First-principles data

Q: What does r2SCAN+rVV10 give for a single Cr atom adsorbed on Al(100)?
A: The distance to the nearest Al atom (at its lowest site) is 2.65 Å, the height above the clean surface's outermost atom (at its lowest site) is 1.63 Å and the magnitude of its Hirshfeld spin moment (at its lowest site) is 4.33 μB.